Simulation summary

BiCo3O8 [C2/m] | r²SCAN+U | Bi 6s electron count per atom (filled states) 1.2 | occupied Bi 6s band centre relative to the VBM -8.96 eV | Bi 6p electron count per atom (filled states) 1.0 | occupied Bi 6p band centre relative to the VBM -4.29 eV | Co 3d electron count per atom (filled states) 7.0 | occupied Co 3d band centre relative to the VBM -3.13 eV
ScPd8Al2 [Immm] | DFT (r2SCAN) | Sc 3d electron count per atom (filled states) 1.7 | normalized first moment of the occupied Sc 3d projected density of states about EF -2.76 eV | Pd 4d electron count per atom (filled states) 9.4 | normalized first moment of the occupied Pd 4d projected density of states about EF -2.94 eV | Al 3p electron count per atom (filled states) 2.0 | normalized first moment of the occupied Al 3p projected density of states about EF -3.65 eV
Y3Mg3CuGaAl [P-6] | DFT (r2SCAN) | Ga 4p electron count per atom (filled states) 2.9 | normalized first moment of the occupied Ga 4p projected density of states about EF -1.51 eV | Al 3p electron count per atom (filled states) 2.9 | normalized first moment of the occupied Al 3p projected density of states about EF -1.49 eV
Ba2GdO3Br [P4/nmm] | DFT (r2SCAN) | O 2p electron count per atom (filled states) 5.1 | occupied O 2p band centre relative to the VBM -1.30 eV | Br 4p electron count per atom (filled states) 5.7 | occupied Br 4p band centre relative to the VBM -2.23 eV
MgFeGeO4 [Imma] | r²SCAN+U | O 2p electron count per atom (filled states) 5.2 | occupied O 2p band centre relative to the VBM -4.30 eV
C15H13BrO5S [P-1] | r²SCAN+rVV10 | S 3p electron count per atom (filled states) 1.4 | occupied S 3p band centre relative to the VBM -7.53 eV | Br 4p electron count per atom (filled states) 5.0 | occupied Br 4p band centre relative to the VBM -2.28 eV
Rb2BaSnTe4 [I-42m] | r²SCAN+rVV10 | Rb 4p electron count per atom (filled states) 6.0 | occupied Rb 4p band centre relative to the VBM -10.72 eV | Ba 5p electron count per atom (filled states) 6.0 | occupied Ba 5p band centre relative to the VBM -13.05 eV | Sn 5s electron count per atom (filled states) 1.4 | occupied Sn 5s band centre relative to the VBM -7.25 eV
C16H16N6 [P2_1/c] | r²SCAN+rVV10 | C 2p electron count per atom (filled states) 2.7 | occupied C 2p band centre relative to the VBM -6.03 eV | H 1s electron count per atom (filled states) 0.7 | occupied H 1s band centre relative to the VBM -6.12 eV | N 2p electron count per atom (filled states) 3.4 | occupied N 2p band centre relative to the VBM -4.41 eV
Ba8PdPtAu2 [P2/m] | DFT (r2SCAN) | Au 5d electron count per atom (filled states) 9.8 | normalized first moment of the occupied Au 5d projected density of states about EF -4.88 eV
Ba4AgGe3 [Pmm2] | DFT (r2SCAN) | Ge 4p electron count per atom (filled states) 3.7 | normalized first moment of the occupied Ge 4p projected density of states about EF -1.64 eV
CuCoRhF6 [Pc] | r²SCAN+U | F 2p electron count per atom (filled states) 5.7 | normalized first moment of the occupied F 2p projected density of states about EF -6.34 eV
BaScGe [P4/nmm] | r²SCAN+rVV10 | Ge 4p electron count per atom (filled states) 3.9 | normalized first moment of the occupied Ge 4p projected density of states about EF -2.17 eV
alpha-lanthanum scandium borate | DFT (r2SCAN) | La 5d electron count per atom (filled states) 1.0 | occupied La 5d band centre relative to the VBM -2.97 eV | La 4f electron count per atom (filled states) 0.2 | occupied La 4f band centre relative to the VBM -2.01 eV | Sc 3d electron count per atom (filled states) 1.1 | occupied Sc 3d band centre relative to the VBM -3.19 eV
Sc4PdIn12 [Im-3m] | DFT (r2SCAN) | In 5p electron count per atom (filled states) 2.1 | normalized first moment of the occupied In 5p projected density of states about EF -3.55 eV
K5SrTaP4 [Cc] | r²SCAN+rVV10 | K 3p electron count per atom (filled states) 6.0 | occupied K 3p band centre relative to the VBM -14.19 eV | Ta 5d electron count per atom (filled states) 3.9 | P 3p electron count per atom (filled states) 4.5 | occupied P 3p band centre relative to the VBM -1.12 eV
GaSiAsSe [P3m1] | r²SCAN+rVV10 | As 4p electron count per atom (filled states) 3.5 | occupied As 4p band centre relative to the VBM -3.43 eV | Se 4p electron count per atom (filled states) 4.4 | occupied Se 4p band centre relative to the VBM -3.78 eV